[r²SCAN+rVV10] Mg-substituted m-phase HfO2 (P21/c) with a Mg cation fraction of 6.25% and a compensating O-vacancy fraction of 3.12%, clamped to the polar phase's (001) plane at 0% biaxial strain, in its own lowest orientation, one quasi-random Hf30Mg2O62 cell: cell volume per cation = 33.99 Å^3, mean biaxial stress (tension positive) = -0.6 GPa
[r²SCAN+rVV10] hydrogenated amorphous silicon carbonitride (SiCN:H) with 39% H (modelled as Si36N22C28H54), one HCl molecule, at one cell's bottleneck, in a ring of 9 Si, 6 C and 3 N atoms, centred 2.03 Å from the nearest atom of the undisturbed glass, closest contact H to C 1.95 Å (remark: not checked against measurements; the glass is a bond-switching model; for the intact gas, which may also react with the glass; the top is approximate, as no saddle converged): activation energy for permeation, from the gas phase to the top of the easiest path through the glass = 0.56 eV, energy barrier for diffusion along the easiest path through the glass (highest point minus lowest-energy site) = 0.94 eV, ZPE correction to the permeation barrier = 0.05 eV
[DFT-LDA] Pb-substituted m-phase Hf0.5Zr0.5O2 (P21/c) with a Pb cation fraction of 6.25% and a compensating O-vacancy fraction of 3.12%, stress-free, one quasi-random Hf15Zr15Pb2O62 cell (remark: not checked against measurements): E − E_Pca2_1 = -19.9 meV per formula unit
[r²SCAN+rVV10] pristine TiN (100) facet, surface Ti atom (bonded to 5 N, and to Cl of the adsorbate; 0.1 Å above the adsorbate-free surface's top heavy atom) beside reacted HCl (split into Cl (on Ti) and H (on Ti)), coverage 0.86 per nm² (remark: other products may be lower): shortest Ti–N bond = 2.13 angstrom, longest Ti-N bond distance = 2.20 angstrom, Ti–Cl(ads) bond length = 2.33 angstrom
[r²SCAN ΔSCF] wurtzite AlN (space group P63mc), vanadium (V, which isn't a vacancy) on Al's site, charge +2, atom: N with 1 V at 1.83 Å and 3 Al at 1.98 Å, 1.8 Å from the defect (remark: such values missed their lab check): N 1s core-level shift relative to the perfect crystal = 1.87 eV, initial-state term of ΔEB(N 1s) (defective minus perfect crystal) = 2.44 eV, screening contribution to the N 1s binding-energy shift with respect to the pristine crystal = -0.57 eV
[DD-r²SCAN] alpha-Al2O3 (space group R-3c), Os on Al's site, net spin 1 μB at charge -4 and 2 μB at charge -5, in a metastable form at charge -4 (remark: one charge is never the lowest (negative U); the same atoms are lower as another defect; an unsure charge correction; such values missed their lab check): E_rel (q = -4, from the q = -5 geometry) = 1.76 eV, Huang–Rhys factor S for relaxation in charge state -4 from the geometry of charge state -5 = 52, effective mode energy in charge state -4, one-dimensional -4/-5 configuration coordinate = 28 meV, E_rel (q = -5, from the q = -4 geometry) = 2.16 eV, Huang–Rhys factor S for relaxation in charge state -5 from the geometry of charge state -4 = 66, effective mode energy in charge state -5, one-dimensional -4/-5 configuration coordinate = 28 meV
[r²SCAN] amorphous In-Ga-Zn-O (In:Ga:Zn = 4:2:3), Ga atom (bonded to 4 O; 3.64 Å from the defect) at an O vacancy holding one H (charge +1; as H on metal; the missing O was bonded to 2 In and 1 Ga; nearest metals Ga at 1.7 Å, In at 2.2 Å, In at 2.3 Å, Zn at 2.7 Å and Zn at 3.5 Å) (remark: not checked against measurements; a learned potential made the glass; without the cell's charged background, about 0.2 eV higher per unit of positive charge; with the core hole its sign may differ): ΔEB(Ga 1s, initial state) with respect to the pristine-film Ga average = 0.20 eV, defect-induced initial-state shift in the Ga 1s binding energy of the same atom = 0.00 eV
[LAK on r²SCAN geometries] amorphous In-Ga-Zn oxide (In:Ga:Zn = 1:1:2), H atom (of a hydroxyl; nearest O at 1.012 and 1.61 Å; its O has Ga at 1.87 Å (which has 4 O), Zn at 1.93 Å (4 O)) at interstitial H (charge +1; as a hydroxyl; nearest metals Zn at 2.3 Å, Ga at 2.4 Å, Ga at 2.7 Å, Zn at 2.9 Å and Zn at 3.1 Å) (remark: such values missed their lab check, which had only other elements; a learned potential made the glass; includes a lasting rearrangement of the glass): ²H quadrupole coupling constant C_Q = 0.165 MHz, asymmetry parameter of the nuclear quadrupole interaction = 0.10
[r²SCAN] amorphous In-Ga-O with In:Ga = 1:1, hydroxyl's O at interstitial H (charge +1) (remark: such values missed their lab check; a learned potential made the glass; some sites include a lasting rearrangement of the glass): mean absolute ¹⁷O NQCC (C_Q) of 16 oxygen sites = 5.55 MHz, unsigned ¹⁷O QCC (C_Q), min. over 16 sites = 3.45 MHz, max abs(C_Q) of ¹⁷O over 16 sites = 6.82 MHz, ¹⁷O C_Q magnitude std. dev. (1σ, 16 sites) = 0.88 MHz, size of the quadrupole coupling C_Q of ¹⁷O (mean over the 3 sites where it's bonded to 2 In) = 5.71 MHz, ¹⁷O NMR quadrupolar coupling magnitude abs(C_Q), averaged over the 5 sites with 2 O–In and 1 O–Ga bonds each = 5.68 MHz
[rev-vdW-DF2//r²SCAN+rVV10] amorphous Si3N4 with 4.3 NH2 and 4.3 NH per nm², reaction [C5H7O2]* + Ru(tmm)(CO)3 → [C5H7O2]Ru(tmm)(CO)2* + CO (Ru(tmm)(CO)3 = tricarbonyl(trimethylenemethane)ruthenium) at a full inhibitor layer of acetylacetone (enol) (bound by Hacac + NH2* → C5H7O2* + NH3; 3.4 per nm²), less one molecule per cell,, 1.16 nm² cell (remark: not checked against measurements; an unconfirmed saddle; its edge-sharing tetrahedra may be unusually reactive; one patch of a glass that a learned potential made; the slab has a lower form): transition-state energy relative to the separated reactants = 1.25 eV, activation barrier from the adsorbed state = 1.84 eV
[r²SCAN+rVV10] Zr-doped m-HfO2 (P21/c), 75 cat% Zr, stress-free, one quasi-random Zr24Hf8O64 cell (remark: not checked against measurements): E − E_Pca2_1 = -36.4 meV per formula unit
[RPBE on rev-vdW-DF2 geometries] single Ca atom on freestanding monolayer 1H-TaS2 with a V_Ta defect (remark: not checked against measurements; a trap on the path costs more to leave; leaving the opening costs more): through-plane migration barrier across the sheet from the landing site = 0.47 eV
[ωB97M-V without VV10//ωB97X-D3(BJ)] gaseous Pt(PF3)3, name: tris(trifluorophosphine)platinum (remark: not checked against measurements): mean static electronic polarisability = 16.1 Å^3
[CCSD(T)//ωB97X-D3(BJ)] the gas-phase dissociation BH2(SiH3) → BH(SiH3) + H (remark: not checked against measurements): bond dissociation energy (BDE) at 0 K = 4.29 eV
[BEEF-vdW on rescaled rev-vdW-DF2 geometries] substitutional In at the Ti site 1.3 Å below the Al-terminated γ-TiAl(110) surface, indices of the four-atom cell (remark: the same calculation in rev-vdW-DF2 missed its lab check on pure metals): substitution energy of In for Ti (In referenced to gas-phase InH3 minus 3/2 H2, Ti to solid Ti) = -1.59 eV, segregation energy ΔE_seg referenced to a like site 4.2 Å beneath the surface (negative values favour this site) = -0.69 eV
[HSE06-D3(BJ)//r²SCAN+rVV10] slab of Si(111) whose top-layer atoms are each capped with one H, etch step (*Si)GeH2F + HCl(g) → *SiH + GeH2ClF(g) (HCl breaking the last Ge-Si back bond), 1.15 nm² cell (remark: its k-points omit Γ, so the gap may be too wide): E_LUMO − E_vac of the slab (after the step, any gaseous product desorbed) = -3.42 eV
[a collision-limit estimate on CCSD(T)//PBE0-D3(BJ)] the gas-phase reaction ScCp2(SiH3) → ScCp2 + SiH3 (remark: not checked against measurements): log10 of an upper bound on the high-pressure rate constant in s⁻¹ at 200 °C = -10.1, log10 of an upper bound on the high-pressure rate constant in s⁻¹ at 300 °C = -5.2, log10 of an upper bound on the high-pressure rate constant in s⁻¹ at 400 °C = -1.9
[r²SCAN+rVV10] H-terminated 4H-SiC(000-1) (one H per surface C atom), band of the C-H stretch of CH bonded to three Si (12 modes per cell), 1.0 nm² cell (remark: not checked against measurements): per-cell infrared absorption intensity for light polarized normal to the surface = 31 km/mol
[HSE06 on r²SCAN+rVV10 geometries] a 5-layer stack of WSe2 in AbA BcB AbA CaC AcA stacking, sites lettered from the bottom, anions in capitals (remark: not checked against measurements): valence band edge Ev at the zone centre relative to the vacuum above the top surface = -5.188 eV, layer-projected weight of the valence band maximum (VBM) on layer 1 from the bottom = 10 %, layer-projected weight of the valence band maximum (VBM) on layer 2 from the bottom = 40 %, layer-projected weight of the valence band maximum (VBM) on layer 3 from the bottom = 36 %, layer-projected weight of the valence band maximum (VBM) on layer 4 from the bottom = 13 %, layer-projected weight of the valence band maximum (VBM) on layer 5 from the bottom = 2 %
[r²SCAN+rVV10] germanium atom replacing gallium in a free-standing GaTe monolayer: q at EF = E_VBM + Eg/2 = 1 e
[r²SCAN-D4//ωB97X-D3(BJ)] gas-phase dissociative ionization e⁻ + ZnEt(OH) → Zn(OH)⁺ + C2H5 + 2 e⁻ (remark: not checked against measurements): 0 K thermochemical threshold energy = 11.61 eV
[r²SCAN+rVV10] 4H hexagonal SrTiO3, stress-free (remark: not checked against measurements; the 4H hexagonal cell's phonons weren't tested): energy relative to perovskite = 463.6 meV per formula unit
[r²SCAN + a Boltzmann-Landauer line model] polycrystalline hcp Ru interconnect line with a 2 nm nonconducting liner, trench twice as deep as wide, 295 K, diffuse walls, grains as long as the conductor is wide (remark: not checked against measurements; some of the line model's inputs missed their lab checks; the functionals differ widely on the bulk resistivity; the grain boundaries' resistance may not be converged): R/L at 10 nm trench width = 2210 Ω/μm, R/L at 15 nm trench width = 520 Ω/μm, R/L at 20 nm trench width = 215 Ω/μm, R/L at 50 nm trench width = 19.4 Ω/μm
[RPBE-D3//r²SCAN+rVV10] EtCOOH adsorbed on diamond(100)-(2×1), with one H on each dimer atom, coverage 0.99 per nm², intact (remark: not checked against measurements): E_ads (negative for stable adsorption) = -0.34 eV